Simulation summary

formula & system & functional & bond distance of the new Si-C bond in the product state [angstrom] & bond distance of the new H-Si bond in the product state [angstrom] \\
\hline
otherwise H-passivated 4H-SiC(0001) surface with bilayer-high steps & reaction SiH4(g) → SiH3* + H* (dissociative adsorption; SiH3 goes to the C atom and H to the Si atom) at an atom of a step's edge and a top atom bonded to it (bare C and bare Si), surface supercell of 2.62 nm² & r2SCAN+rVV10 & 1.91 & 1.49 \\